Simulation summary

We ran r2SCAN+rVV10 on Ga₄TeSe₃ (P6₃mc) and found that its lattice contribution to the thermal conductivity along a at 300 K (Boltzmann transport, r2SCAN functional) is 17.88 W/(m K), its component of the lattice thermal conductivity tensor along b at 300 K (DFT-r2SCAN, BTE) is 17.88 W/(m K), its c-axis κ_lat at 300 K from first-principles Boltzmann transport (r²SCAN) is 0.82 W/(m K), its Λ50 at 300 K (phonon BTE, r2SCAN) is 108.0 nm, its r2SCAN-BTE orientationally averaged lattice thermal conductivity at 300 K in the isotopically pure limit is 12.77 W/(m K) and its proportion of heat-carrying phonon scattering due to four-phonon interactions in an r2SCAN BTE calculation at 300 K is 9.0 %. When Pm₂SCl₂ (R3̄m) is calculated with r2SCAN, the optical transmission window width above the lowest-energy plasmon is 1.37 eV, the spectral bandwidth of optical hyperbolicity is 1.58 eV, the CIELAB chroma is 16, the L* is 67, the a* value is 12 and the CIELAB b* is -10. When WCa₂SrN₄ (Pbca) is calculated with r2SCAN, the enthalpy of formation is -1.25 eV/atom. We ran r2SCAN on stannite-type HgCu₂GeTe₄ and found that its Λ50 at 300 K (phonon BTE, r2SCAN) is 91.4 nm and its proportion of heat-carrying phonon scattering due to four-phonon interactions in an r2SCAN BTE calculation at 300 K is 19.9 %.